First-principles data

Calculations on a surface Mo atom (bonded to 10 Mo, and to O and C of the adsorbate; level with the adsorbate-free surface's top heavy atom; one of 3 alike) beside intact adsorbed tricarbonyl(2,3-dimethylbutadiene)ruthenium on bare Mo(110) (coverage 0.89 per nm²) with RPBE ΔSCF on r²SCAN+rVV10 geometries (remark: its lab check passed, but had no case like this; at best metastable, as a reacted form is lower) yield a Mo 3d5/2 binding energy (referenced to the Fermi level, calibrated to one measured line) of 227.84 eV and a Mo 3d5/2 BE shift from the substrate signal of -0.06 eV.